- IrPtRh2 (P2/m): r2SCAN calculated energy band gap 0.00 eV
- KTlSe2 (I4/mcm): DD-r²SCANH calculated energy band gap 2.17 eV
- rhombohedral lanthanum ferrite, -2% axial strain in the [0001] direction: HSE06 (remark: doubtful) calculated energy band gap 1.80 eV
- Li3AgTe (P63/m): optB88-vdW calculated energy band gap 0.00 eV
- silver indium selenide (P3m1): TASK calculated energy band gap 0.00 eV [observed: AgInSe2 (I-42d): band gap 1.18 eV]
- ordered InP0.8Sb0.2 (R3m): HSE06 calculated energy band gap 0.00 eV
- Sr2H2O2ClBr (P3m1): r²SCAN+rVV10 calculated energy band gap 4.98 eV
- Li2CdSnS4 (I-42m): RS-DDH calculated energy band gap 3.44 eV [observed: Li2CdSnS4 (orthorhombic, Pmn21): band gap 3.26 eV]